First-principles data

ZrHfSe4 [P-4m2] by PBE0@PBE → calculated band gap 1.82 eV
monoclinic InSc5N6 [C2/m], (001)-plane biaxial strain: +0.5% by DFT (PBE) → volume 11.9 Å³ per atom
hexagonal Zr3Si3N8 [P-6], with the lattice vectors of Ge3Si3N8 by DFT (r2SCAN) → mean electron mass 0.49 electron masses
hexagonal Co3Cu [P-6m2], +3.38% shear, axes [1-100] and [0001] by MEAM (force field) → energy relative to the unstrained cell 2.694 meV/atom, shear stress 2.255 GPa
aphthitalite (NaK3S2O8), at 10 gigapascals by DFT (PBEsol) → lowest optical phonon at the zone centre (negative if imaginary) 72.42 cm⁻¹, mean electronic relative permittivity 2.579, long-wavelength refractive index (mean over directions) 1.606, birefringence (extraordinary less ordinary index) 0.025 [measured: NaK3S2O8 (glaserite, P-3m1) at ambient pressure: refractive index 1.493 (at 589 nm, in the basal plane), size of the birefringence 0.006]
tetragonal SnPbBa2F8 [P4mm] by PBE+D3(BJ) → volume 17.6 Å³ per atom
tetragonal MgPd [P4/mmm] by PET-OMAD-S (machine-learned potential) → shear modulus (Hill average) 37.62 GPa, Young's modulus (Hill average) 100.1 GPa, elastic constant C11 137.2 GPa, elastic constant C12 69.26 GPa, elastic constant C13 90.77 GPa, elastic constant C33 112.4 GPa
trigonal AlGaSb2 [P3m1] by r²SCAN+D4 → elastic Debye temperature 279.2 K